Simulation summary

Task: estimate the r2SCAN result for Ag4CuAuN2Te8 in P-4.
Answer: formation energy 0.34 eV per atom

Task: estimate the r²SCAN+D3(BJ)-ATM+SOC result for a neutral S vacancy (site 4 of 4) in TaMoS4 in R3m (24-atom cell, from the pure elements).
Answer: energy of formation 3.56 eV

Q: What does TM give for a (100)-oriented slab of SnAgPd4 (thickness t ≈ 8 Å (ordered-cell indices), Ni substitution at the outermost Pd sites)?
A: The electronic DOS in a window of about ±0.2 eV centered on the Fermi energy is 0.784 states/eV per atom, the degree of spin polarisation around E_F is -27.30 % and the maximum site-projected spin moment is 0.474 μB.

Task: estimate the r²SCAN+D3(BJ) result for Nb2Ti2CN3(1 1 0) surface in P4/mmm (8.6 Å thin film).
Answer: electronic DOS in a window of about ±0.2 eV centered on the Fermi energy 0.418 states/eV per atom

Q: What does r2SCAN give for an O atom occupying a N lattice site (next to 1 Al and 5 Sc) in Al2Sc3YN6 in Cm (with 4.17% oxygen)?
A: The lattice parameter along the a axis is 16.22 Å, the lattice parameter b is 3.118 Å, the lattice constant c is 5.478 Å, the mean dopant–neighbour distance over the 6 closest atoms is 2.280 Å and the ΔV_atom/V_atom is -0.086 %.

Q: What does HISS+SOC give for In2Ba3As4(1 1 0) surface in C2/m (12.5 Å thin film)?
A: The CBM depth below vacuum is 2.69 eV.

Q: What does HSEsol give for boron antimonide (BSb) in P42/mnm?
A: The electron band mass is 0.33 mₑ.

Q: What does SOGGA give for a neutral Te vacancy defect (site 6 of 7) in ordered W0.5Mo0.5S0.25Te1.75 in P3m1 (36-atom cell, chemical potentials of the pure elements) (remark: doubtful: it includes the strain energy of another functional's geometry)?
A: The energy of formation is 2.31 eV.

Task: estimate the vdW-DF3-opt1 result for a neutral Nb vacancy (site 2 of 5) in TaNb14Mo in P4/mmm (32-atom cell, from the pure elements) (remark: doubtful: it includes the strain energy of another functional's geometry).
Answer: energy of formation 2.70 eV

Task: estimate the BEEF-vdW result for ordered SrNi2Si0.5Ge0.5 in P21/m.
Answer: computed electronic band gap 0.00 eV

Task: estimate the r²SCAN+rVV10 result for a neutral Ni-on-Si antisite (9-fold site) in HfNi6Si4 in P-6m2 (33-atom cell).
Answer: degree of spin polarisation around E_F -14.03 %, total spin magnetic moment of the cell 1.073 μB and maximum site-projected spin moment 0.907 μB

Task: estimate the WC result for a (100)-oriented slab of TiZnBaSe4 (thickness t ≈ 12 Å (ordered-cell indices), Te substitution at the outermost Se sites).
Answer: CBM depth below vacuum 4.25 eV

Q: What does r2SCAN give for Ti2Cu2TlCsSe6 in Pm?
A: The formation energy is -1.01 eV per atom.

Task: estimate the r2SCAN result for SnLiBr3(11-20) surface in R3c (10.8 Å thin film).
Answer: CBM depth below vacuum 3.60 eV

Q: What does PET-MAD-S 1.6+D3(BJ) (machine-learned potential) give for FrGaS2 in C2/c?
A: The volume is 32.2 Å^3/atom.

Task: estimate the HISS result for a neutral Mn antisite on the Sc site in RuMnScSi2 in I-4m2 (25-site supercell).
Answer: electronic DOS in a window of about ±0.4 eV centered on the Fermi energy 0.294 states/eV per atom, degree of spin polarisation around E_F -2.67 %, total spin magnetic moment of the cell 19.77 μB and maximum site-projected spin moment 4.542 μB